Calculated properties

| crystal | system | method | shortest distance from the molecule's Mo to an inhibitor's F [angstrom] | height of the precursor Mo atom above the topmost heavy atom of the undisturbed layer [angstrom] | Q_Bader(adsorbate) [e] |
|---|---|---|---|---|---|
| clean (100)-oriented TiN surface | MoO2Cl2 adsorbed on a full inhibitor layer of CF3COOH (bound by CF3COOH → C2O2F3* + ½ H2; 5.6 per nm²), in-plane cell area 1.78 nm² | r²SCAN+rVV10 | 3.64 | 3.1 | 0.01 |